Calculations on a neutral missing La atom (6-fold site) in orthorhombic La₂CN₃Cl in Cmmm (28-site supercell) with r2SCAN+rVV10 yield a total spin magnetic moment of the cell of 1 Bohr magnetons and a maximum atom-resolved spin moment of 0.191 Bohr magnetons.
Calculations on a neutral Na interstitial in orthorhombic NaAlP₂S₆ in Fdd2 (40-atom cell, μi = μi(pure element)) with PET-OMat-S (machine-learned potential) yield a ΔEf of -1.57 eV.
Calculations on a (112̄0)-oriented rhombohedral In₄GaAs₃Sb₂ surface in R3m (4.4 Å thick layer) with r2SCAN meta-GGA yield a computed lowest direct bandgap of 1.831 eV.
Calculations on a (100)-oriented tetragonal Sr₂MnO₃Cl surface in P4/nmm (3.9 Å thick layer) with HISS yield a computed bandgap of 2.52 eV.
Calculations on neutral B on the S site in hexagonal Nb₄B₂SnS in P6̄m2 (32-site supercell) with r2SCAN+D3(BJ) (remark: doubtful: the average over energy may be far from the value at the Fermi level itself, and can even change the other way) yield a density of states N(E) averaged over approximately EF ± 0.4 eV of 0.380 states/eV per atom.
Calculations on orthorhombic Ga₂NAs in Pmc2₁ with r2SCAN meta-GGA yield an a-axis length of 3.584 Å, a length of lattice vector b of 6.222 Å and a c of 5.866 Å.
Calculations on a neutral C vacancy (next to 3 Mo and 1 Si) in MoSi2C3 in P63mc (48-atom cell, from the pure elements) with AM05 (remark: doubtful: it includes the strain energy of another functional's geometry) yield a ΔEf of 0.97 eV.
With DFT (PBEsol), we obtain for the (001) surface of Au6AgIn3 in P21/m (10.1 Å film) a work function φ of 4.33 eV.
With DFT (PBEsol), we obtain for a neutral missing Ga atom (next to 8 Ga and 4 Mg) in tetragonal ordered Mg₀.₅Zn₀.₅Ga₃ in P4/mmm (32-atom cell, μi = μi(pure element)) a ΔEf of 0.25 eV.
Calculations on HfZr2N in C2/m with r2SCAN meta-GGA yield a density of states N(E) averaged over approximately EF ± 0.4 eV of 0.526 states/eV per atom.
With AM05, we obtain for the (110) surface of CaMgYZn in F-43m (5.2 Å film) a density of states N(E) averaged over approximately EF ± 0.2 eV of 0.656 states/eV per atom.
Calculations on Ag3TeS3 in P21/m with r2SCAN meta-GGA yield a smallest interatomic separation of 2.445 Å.